Calculated properties

Formula, Theory, Remark, Result
Mo3Si/ZnO(10-10), r2SCAN with HSE06 band edges, this method failed its lab check, Ec − EF at the interface 0.03 eV; EF − Ev at the interface 2.47 eV
a-SiO2 with a CuW metal gate, r2SCAN with HSE06 band edges, a learned potential made the glass; doubtful, EF − Ev at the interface 5.154 eV
film of orthorhombic Ni3B(011) on cubic ZnTe(110), r2SCAN+rVV10, -, minimum interfacial distance 2.28 angstrom; interface dipole potential 0.48 eV
"ZrSi/Si(100), with Ag segregation", r2SCAN, -, specific interfacial energy 1.64 J m-2
Cmcm YGe(001) on Fm-3m AgCl(100), r2SCAN+rVV10, -, minimum interfacial distance 2.60 angstrom; interface dipole potential -0.73 eV
tetragonal InGaP2(100) [zincblende (110)]/tetragonal ZnSnP2(110), r2SCAN+rVV10 with HSE06 band edges, not checked against measurements, valence band step from ZnSnP2 to InGaP2 -0.02 eV; conduction band step from ZnSnP2 to InGaP2 0.04 eV
2D heterostructure In2Se3-tet/arsenene, r2SCAN+rVV10 with HSE06 band edges, -, conduction band step from arsenene to In2Se3-tet -0.397 eV
PtSi3 on amorphous HfSiO4, r2SCAN with HSE06 band edges, a learned potential made the glass; doubtful, EF − Ev at the interface 4.528 eV
film of cubic Ba3SnO(100) on tetragonal CaGeN2(001), r2SCAN+rVV10, -, minimum interfacial distance 2.42 angstrom; interface dipole potential -1.36 eV
P-31c Ti6O(0001) on P-4m2 InGaSb2(100) [zincblende (110)], r2SCAN+rVV10 with HSE06 band edges, this method failed a lab check: a barrier's change between two metals on one substrate, Ec − EF at the interface -0.23 eV; EF − Ev at the interface 0.34 eV
film of orthorhombic BaAg2(011) on tetragonal Mo2N(101), r2SCAN+rVV10, -, minimum interfacial distance 2.68 angstrom; work function of BaAg2 minus that of Mo2N -1.37 eV
amorphous Ge0.6Zr0.4O2 on GaN, dielectric-dependent PBE0, a learned potential made the glass, calculated insulator band gap 6.334 eV
film of orthorhombic NdScO3(001) on cubic BAs(110), r2SCAN+rVV10, -, W_sep 2.07 J m-2; minimum interfacial distance 1.43 angstrom; interface dipole potential -2.83 eV
"a-HfSiO4 with a crystalline Ta3W metal gate, with 2 O/nm² at the interface", r2SCAN, a learned potential made the glass, separated-electrode WF 4.708 eV; work of separation with slabs frozen at the interface geometry 2.272 J m-2
I4/mmm Pa(110) on F-43m CdSe(111)A, r2SCAN+rVV10, this method failed a lab check: work of separation, W_sep 1.58 J m-2
Fd-3m YRh2(111) on P-3m1 La2O3(0001), r2SCAN+rVV10, -, minimum interfacial distance 2.11 angstrom; interface dipole potential 0.79 eV
"Zr3Si2 on Si(001), with segregated C", r2SCAN, -, specific interfacial energy 0.70 J m-2
film of orthorhombic AlGaN2(010) [wurtzite (10-10)] on hexagonal BN(0001), r2SCAN+rVV10, -, W_sep 0.33 J m-2; minimum interfacial distance 1.78 angstrom; interface dipole potential 0.22 eV
MoW on amorphous HfO2, r2SCAN, a learned potential made the glass, separated-electrode WF 4.124 eV; work of separation with slabs frozen at the interface geometry 2.669 J m-2
2D heterostructure PtSeTe/MoSe2, HSE06 with r2SCAN's spin-orbit shift, -, calculated band gap of MoSe2 1.795 eV; calculated band gap of PtSeTe 1.131 eV
film of cubic NiAl(110) on cubic Na2S(111), r2SCAN+rVV10, this method failed a lab check: work of separation, W_sep 0.55 J m-2
TiSi2/AlP(110), r2SCAN with HSE06 band edges, this method failed a lab check: a barrier's change between two contacts on one III–V crystal; this method failed a lab check: a barrier's change between two nitrides or other such compounds on Si or Ge, Ec − EF at the interface 0.59 eV; EF − Ev at the interface 1.67 eV
ZrZn2/SiGe(100), r2SCAN, -, specific interfacial energy 0.23 J m-2
film of cubic MgO(100) on rhombohedral RbLaS2(10-14), r2SCAN+rVV10, -, W_sep 0.54 J m-2; minimum interfacial distance 2.55 angstrom; interface dipole potential -0.13 eV
rhombohedral ZrCl2(0001)/cubic CdSe(110), r2SCAN+rVV10 with HSE06 band edges, -, valence band step from CdSe to ZrCl2 1.59 eV; conduction band step from CdSe to ZrCl2 1.56 eV
"a-Al2O3 with a largely disordered Zr3Rh metal gate, with 2 O/nm² at the interface", r2SCAN, a learned potential made the glass, separated-electrode WF 3.273 eV; work of separation with slabs frozen at the interface geometry 3.380 J m-2
cubic RbAu(110)/orthorhombic ZnGeN2(010), r2SCAN+rVV10 with HSE06 band edges, -, valence band step from ZnGeN2 to RbAu 1.67 eV; conduction band step from ZnGeN2 to RbAu -1.41 eV
MoSTe on WSeTe, r2SCAN+rVV10, -, binding energy per unit area 17.78 meV Å⁻²; separation between the two sheets 3.983 angstrom; interface dipole energy 0.009 eV
"ZnSe/Zn0.4375Mg0.5625S0.5625Te0.4375 interface, coherently strained to (001)-oriented ZnSe", HSE06 with spin–orbit coupling, -, conduction band step from ZnSe to Zn0.4375Mg0.5625S0.5625Te0.4375 0.491 eV; valence band step from Zn0.4375Mg0.5625S0.5625Te0.4375 to ZnSe -0.530 eV; calculated band gap of ZnSe 2.323 eV; calculated band gap of Zn0.4375Mg0.5625S0.5625Te0.4375 2.284 eV
film of monoclinic Al2O3(100) on monoclinic Ga2O3(100), r2SCAN+rVV10, -, W_sep 2.05 J m-2; minimum interfacial distance 1.92 angstrom; interface dipole potential 0.16 eV
Al(111) on NaCl(110) (rock salt structure), r2SCAN+rVV10 with HSE06 band edges, -, Ec − EF at the interface 2.42 eV
cubic GeTe(110)/orthorhombic AlInN2(100) [wurtzite (11-20)], r2SCAN+rVV10 with HSE06 band edges, -, valence band step from AlInN2 to GeTe 1.67 eV; conduction band step from AlInN2 to GeTe -0.57 eV